r2SCAN run on Si [Fd-3m], interstitial Ti at the 90° Shockley partial, Burgers vector 1/6⟨112⟩, line along ⟨110⟩, glide plane (111), core structure: glide set, with the single-period reconstruction, one defect per 15.4 Å of line (remark: this method missed its lab check; the clean core has a lower form, which was corrected for) finished: dislocation binding energy of the defect with charge +1, positive if attractive = 0.36 eV, dislocation binding energy of the defect with charge 0, positive if attractive = 0.61 eV